GGA-PBEsol predicts that Mg2In (Pnma) has an energy of formation of -0.1 eV per atom.
r²SCAN gives Na₂Ca₂Rh₃H₁₂ (Fmmm) an energy of formation of -0.5 eV per atom.
r2SCAN+rVV10 predicts that Cs₂PdI₃Cl₃ (R3m) has an energy of formation of -1.2 eV per atom.
r2SCANh gives Zn₄P₂Se (R3̄m) an energy of formation of -0.4 eV per atom.